Simulation summary

- lone Ge adatom on bare wurtzite ZnO(10-10): transition-state theory on r²SCAN+rVV10 (remark: this method missed its lab check on barriers; a lower site may have been missed; the adatom is metastable, as it's lower once it enters or rearranges the surface; the prefactor is assumed, and may be tenfold off) jump rate per path along the easiest diffusion direction at 25 °C 5.8e+08 s⁻¹, jump rate per path along the easiest diffusion direction at 100 °C 3e+09 s⁻¹, jump rate per path along the easiest diffusion direction at 250 °C 1.9e+10 s⁻¹, jump rate per path along the easiest diffusion direction at 400 °C 5.4e+10 s⁻¹
- a single Co adatom on Ru(0001) with Pt in a quarter of its top layer: transition-state theory on r²SCAN+rVV10 (remark: not checked against measurements; the added element's arrangement is assumed) jump rate per path along the easiest diffusion direction at 25 °C 2e+07 s⁻¹, jump rate per path along the easiest diffusion direction at 100 °C 2.1e+08 s⁻¹, jump rate per path along the easiest diffusion direction at 250 °C 3.1e+09 s⁻¹, jump rate per path along the easiest diffusion direction at 400 °C 1.4e+10 s⁻¹
- isolated Ni adatom on Cu(111) under 3% biaxial compressive strain: transition-state theory on PBEsol with r²SCAN+rVV10's prefactor (remark: not checked against measurements; functionals disagree on its spin; only a scale, as the barrier is under 3 kT) jump rate per path along the easiest diffusion direction at 25 °C 5.8e+11 s⁻¹, jump rate per path along the easiest diffusion direction at 100 °C 7.6e+11 s⁻¹, jump rate per path along the easiest diffusion direction at 250 °C 1e+12 s⁻¹, jump rate per path along the easiest diffusion direction at 400 °C 1.2e+12 s⁻¹
- single Mg adatom on NH-covered TiN(111) (θ_NH = 1 ML, occupying the next N layer's sites): transition-state theory on RPBE with r²SCAN+rVV10's prefactor (remark: the same calculation in r2SCAN+rVV10 missed its lab check on barriers; an idealized termination) jump rate per path along the easiest diffusion direction at 25 °C 6000 s⁻¹, jump rate per path along the easiest diffusion direction at 100 °C 400000 s⁻¹, jump rate per path along the easiest diffusion direction at 250 °C 4.9e+07 s⁻¹, jump rate per path along the easiest diffusion direction at 400 °C 7e+08 s⁻¹